{"compound": "bare monoclinic-phase HfO₂ (001) substrate", "system": "C atom (bonded to H and 2 O, and to O of the surface) of intact adsorbed HCOOH, coverage 0.95 × 10¹⁴ cm⁻²", "method": "r2SCAN ΔSCF on r2SCAN+rVV10 geometries", "remark": "its lab check passed, but had no case like this; the surface is metastable, as it has a lower form; at best metastable, as a reacted form is lower; a bond of the surface opens", "EB(C 1s) (adsorbate-free surface E_vac = 0, calibrated to one experimental line) [eV]": 295.21}